Simulation summary

the gas-phase ligand exchange RuHCl(CO)3 + SiH4 → RuH2(CO)3 + SiH3Cl
functional: ωB97X-D3(BJ)
length of the new ruthenium–hydrogen bond in the first reaction product: 1.54 angstrom
first-product Mayer bond order for the newly created Ru–H bond: 0.90
first product's Hirshfeld charge on ruthenium: 0.21 e
d(Si–Cl) of the new bond in the second product: 2.05 angstrom
Mayer bond order of the second product's new silicon–chlorine bond: 1.13
Si Hirshfeld charge (product 2): 0.34 e

gas-phase ligand-exchange reaction RuHCl3 + BH3 → RuH2Cl2 + BH2Cl
functional: ωB97X-D3(BJ)
length of the new ruthenium–hydrogen bond in the first reaction product: 1.54 angstrom
first-product Mayer bond order for the newly created Ru–H bond: 0.95
first product's Hirshfeld charge on ruthenium: 0.44 e